Calculated properties

NiZn2Al6 (P-62m), (10-10) surface, 17.9 Å film | r2SCAN+rVV10 | surface formation energy: 1.10 J m⁻²
ZrPdSi (Pnma), Li substituting for Pd, 1 in 8 | MACE-MPA-0 (machine-learned potential) | substitution energy: 1.28 eV
CuPt$_{2}$Ti(110) surface (P4/mmm), 6.8 Å thick film | HSE (remark: doubtful: it includes the strain energy of another functional's geometry) | surface formation energy: 1.57 J m⁻²
Sc5Co2In4 (Pbam), (100) surface, 11.2 Å film | r2SCAN+rVV10 | computed bandgap energy: 0.00 eV
InSr$_{2}$As$_{2}$ (Cc) | r2SCAN+SOC | average DOS within approximately ±0.4 eV of the Fermi level: 0.239 states/eV per atom
D011 Al$_{3}$Ni, Mn$_\text{Ni}$, 1 in every 8 substituted | v2-sregTM | average DOS within approximately ±0.4 eV of the Fermi level: 0.348 states/eV per atom
HfZr2Ru3Ge2Si (Amm2) | r²SCAN | ΔH$_{f}$: -0.93 eV per atom
Zn$_{2}$CaSrCl$_{8}$ (I$\bar{4}$) | PBEsol+D3(BJ) | ΔH$_{f}$: -2.05 eV per atom
NbNa$_{2}$F$_{6}$ (P4$_{2}$/mnm), Sn$_\text{Nb}$, 1 in every 4 substituted | HSE | average DOS within approximately ±0.4 eV of the Fermi level: 0.237 states/eV per atom
Hg$_{2}$MgSeTe$_{2}$(010) surface (Cm), 6.8 Å thick film | PET-MAD-S 1.6 (machine-learned potential) | surface formation energy: 0.28 J m⁻²
SrAl2As2 (R-3m), neutral Sr vacancy, 35-atom cell | HSE | computed largest gap near E$_{F}$: 0.520 eV | computed energy separation between the highest filled and lowest empty states: 0.000 eV
AuCu2AlS4 (I-42m), Zn substituting for Al, 1 in 4 | r2SCAN+SOC | average DOS within approximately ±0.4 eV of the Fermi level: 0.604 states/eV per atom
α-VAgO$_{3}$(001) surface, 5.3 Å thick film | LDA+U | electron affinity χ: 5.34 eV
Sn$_{3}$HfZn$_{4}$O$_{12}$ (P$\bar{1}$) | MACE-MPA-0 (machine-learned potential) | V/N: 11.5 Å^3/atom
Au$_{2}$Pd$_{3}$Ca (P6/mmm), La$_\text{Ca}$, 1 in every 6 substituted | PET-OMAD-S (machine-learned potential) | substitution energy: -0.80 eV
HfTeSe$_{4}$ (P2/m), nanosheet, 3 monolayers | vdW-DF2 | ionization energy: 5.90 eV
AlCu$_{2}$Ti (P6$_{3}$/mmc), Pt$_\text{Cu}$, 1 in every 16 substituted | GGA-PBEsol | substitution energy: -1.44 eV
SnCuPt$_{4}$(100) surface (C2/m), 4.4 Å thick film | r²SCAN | surface formation energy: 1.38 J m⁻²
TeO3 (R-3c) | SevenNet-l3i5 (machine-learned potential) | ΔH$_{f}$: -0.80 eV per atom; vs observed: formation enthalpy -348 kJ/mol (298 K)
L12 Pd$_{3}$Pu(111) surface, 4.7 Å thick film | MS0 (remark: doubtful: it includes the strain energy of another functional's geometry) | surface formation energy: 1.43 J m⁻²
β-PbO$_{2}$ (P4$_{2}$/mnm), H$_\text{O}$, 1 in every 16 substituted | GGA-PBEsol | substitution energy: 1.96 eV
Sc$_{6}$SiSe$_{3}$S$_{2}$(010) surface (C2/m), 16.8 Å thick film | HSE (remark: doubtful: it includes the strain energy of another functional's geometry) | surface formation energy: 0.96 J m⁻²
Ru$_{6}$Nb$_{2}$B(111) surface (Fm$\bar{3}$m), 18.2 Å thick film | HSE (remark: doubtful: it includes the strain energy of another functional's geometry) | surface formation energy: 3.00 J m⁻²
Zr$_{3}$Sb$_{4}$ (I4/mmm), Hf$_\text{Zr}$ (14-fold site), 1 in every 15 substituted | HSE | average DOS within approximately ±0.4 eV of the Fermi level: 0.395 states/eV per atom
InLiI$_{4}$O$_{12}$, Sn$_\text{I}$ (site 2 of 2) in a sheet, 1 in every 8 substituted | PBEsol+U (remark: doubtful) | electron affinity χ: 6.22 eV
SnPb$_{3}$S$_{2}$Se$_{2}$(110) surface (P4/mmm), 11.9 Å thick film | r²SCAN | ionization energy: 4.49 eV
Li6AsPS2Se6 (Cm) | LAK (remark: doubtful: it includes the strain energy of another functional's geometry) | enthalpy of mixing ΔH$_{mix}$ from the Cm end members Li$_{3}$PSSe$_{3}$ and Li$_{3}$AsSSe$_{3}$: 0.703 meV per atom
W$_{2}$VCN$_{2}$(11$\bar{2}$0) surface (P$\bar{6}$m2), 4.3 Å thick film | HSE | average DOS within approximately ±0.2 eV of the Fermi level: 0.523 states/eV per atom
Ti3MoN2 (C2/m), (100) surface, 12.7 Å film | GGA-PBEsol | surface formation energy: 1.96 J m⁻²
Sb$_{6}$S$_{4}$Te$_{5}$ (C2/m), nanosheet, 1 monolayer | HISS+SOC | computed direct band gap: 1.111 eV
Rb$_{2}$Se$_{5}$(010) surface (C2/m), 21.2 Å thick film | HSE | computed direct band gap: 1.576 eV
BaCuSe2, (001) film, about 9 Å thick (on the ordered crystal's own axes), with Te for the outermost Se | HSE | average DOS within approximately ±0.2 eV of the Fermi level: 0.253 states/eV per atom